compound; functional; remark; interfacial binding energy (E_b) [meV/Å^2]; vertical distance between the layers [Å]; interface dipole [eV]
Mo₀.₅W₀.₅S₂/WTe₂ bilayer; r2SCAN+rVV10; -; 17.70; 3.64; 0.103
PdS2 on PtS2; r2SCAN+rVV10; -; 15.77; 3.183; -0.128
Bi₂Te₂S/MoSi₂N₄ bilayer; r2SCAN+rVV10; -; 16.11; 3.539; 0.134
SbI₃/BiOBr bilayer; r2SCAN+rVV10; -; 9.92; 3.625; 0.014
MoTe₂/antimonene bilayer; r2SCAN+rVV10; -; 13.75; 3.85; -0.074
PtSeTe/HfS₂ bilayer; r2SCAN+rVV10; unreliable, as it has next to no gap; 14.35; 3.543; -0.193
ZrSeS/MoSe₂ bilayer; r2SCAN+rVV10; -; 15.37; 3.396; 0.065
ZrNBr/BiITe bilayer; r2SCAN+rVV10; -; 11.93; 3.658; -0.051
ZrSe2 on In2Se3-oct; r2SCAN+rVV10; -; 13.30; 3.393; -0.014
WTe₂/HfSeS bilayer; r2SCAN+rVV10; unreliable, as it has next to no gap; 15.59; 3.581; -0.138
GaS/ZrNCl bilayer; r2SCAN+rVV10; -; 12.57; 3.38; 0.047
PtTeS/Mo₀.₇₅W₀.₂₅S₂ bilayer; r2SCAN+rVV10; -; 16.60; 3.31; 0.119